Calculated properties

1. F-43m YNiSb(110) on P42/mnm SnO2(110): r²SCAN+rVV10 with HSE06 band edges valence-band edge of YNiSb above that of SnO₂ 3.29 eV, conduction-band edge of YNiSb above that of SnO₂ 0.842 eV
2. Y2CuAl3 in Cm: r2SCAN r2SCAN work of adhesion to Al(111) 1.83 J/m^2, r2SCAN wetting ratio with Al(111) 0.971
3. PbFI on PdSe2: r²SCAN+rVV10 interface binding energy 11.3 meV/Å^2, d_int 3.51 Å, interface dipole potential step -0.138 eV
4. P4/mmm TiAl(110) on P-62m SrAs(10-10): r²SCAN+rVV10 minimum distance across the interface d_min 2.59 Å, interfacial dipole energy 1.36 eV
5. Ti₂AlC on a gallium arsenide (110) substrate: r²SCAN with HSE06 band edges (remark: this method failed a lab check: a barrier's change between two contacts on one III–V crystal; this method failed a lab check: a barrier's change between two nitrides or other such compounds on Si or Ge) Ec − EF at the interface 0.387 eV, EF − Ev at the interface 0.838 eV
6. silver sulfate (111) [Fddd] deposited on AgScSe₂(0001) [P3̄m1]: r²SCAN+rVV10 work of separation W_sep 1.07 J/m^2, minimum distance across the interface d_min 2.21 Å, interfacial dipole energy 1.07 eV
7. Mg₃La deposited on amorphous zirconia: r2SCAN (remark: a learned potential made the glass) electrode work function (WF) after interface cleavage 3.13 eV
8. zirconium in silver at 800 K: r2SCAN free energy of grain boundary segregation -0.142 eV, solute segregation energy at the strongest trapping site -0.243 eV, solute relaxation volume 4.83 Å^3
9. yttrium dihydride (111) [Fm3̄m]/tin monosulfide (100) [Pnma]: r²SCAN+rVV10 with HSE06 band edges (remark: this method failed a lab check: a barrier's change between two metals on one substrate) Ec − EF at the interface -0.0621 eV, EF − Ev at the interface 1.29 eV
10. titanium nitride (100) contact to 1L molybdenum disulfide: r²SCAN+rVV10 unrelaxed work of separation W_sep 0.733 J/m^2, interlayer spacing at the contact 2.91 Å, WF of the contact 2.90 eV, vacuum level with the sheet relative to that without it 1.45 eV
11. Pbcn W2C(010) on I4/mmm TiAl3(101): r²SCAN+rVV10 work of separation W_sep 4.87 J/m^2, minimum distance across the interface d_min 1.96 Å, CPD 0.236 eV
12. Nb₂Se₃(101̄) [P2₁/m] deposited on copper monotelluride (001) [Pmmn]: r²SCAN+rVV10 work of separation W_sep 0.318 J/m^2, minimum distance across the interface d_min 3.56 Å, CPD 0.164 eV
13. LuMg(110) [Pm3̄m] deposited on silica(110) [I4̄2d]: r²SCAN+rVV10 minimum distance across the interface d_min 2.01 Å
14. cesium hexachloroplatinate (111) [Fm3̄m] deposited on red lead (110) [Pbam]: r²SCAN+rVV10 work of separation W_sep 0.358 J/m^2, minimum distance across the interface d_min 3.15 Å, interfacial dipole energy -0.218 eV
15. cesium fluorosulfite in P2₁/m, no. 11: r²SCAN+rVV10 crystallographic density Dx 3.39 g/cm^3, energy relative to competing phases 61 meV/atom, cohesive energy (E_coh) 4.05 eV/atom
16. niobium nitride (101̄0) [P6̄m2]/aluminum phosphide (110) [F4̄3m]: r²SCAN+rVV10 with HSE06 band edges (remark: this method failed a lab check: a barrier's change between two metals on one substrate) Ec − EF at the interface 0.282 eV, EF − Ev at the interface 1.98 eV